Compound & System & Method & Shortest C-Ru distance (adsorbate C, surface Ru) [Å] & d_C–O of the adsorbed species [Å] \\
\hline
CO on Ru(0001) with 9.8 preadsorbed O atoms per nm² & slab area 1.02 × 10⁻¹⁴ cm² per cell & rev-vdW-DF2 & 1.92 & 1.15 \\